First-principles data

formula & symmetry & system & functional & result \\
\hline
ZrTi3O8 & P-4m2 & neutral Ti vacancy (site 2 of 2), 48-atom cell & r2SCAN & total spin moment per cell 4 Bohr magnetons; largest local magnetic moment (spin contribution) 0.830 Bohr magnetons \\
copper iron selenide (Cu$_{3}$FeSe$_{4}$) & P-43m, No. 215 & Cr-on-Fe substitution (Cr$_\text{Fe}$), 1-in-4 replacement & r2SCAN & average DOS within approximately ±0.4 eV of the Fermi level 0.461 states/eV per atom; DOS spin polarization near E$_{F}$ 62.91 %; total spin moment per cell 10.03 Bohr magnetons; largest local magnetic moment (spin contribution) 3.161 Bohr magnetons \\